Computed values

PbGeO4 in Pnc2, No. 30 by PET-MAD-S 1.6 (machine-learned potential) -> lowest optical phonon at the zone centre (negative if imaginary) 98.90 cm⁻¹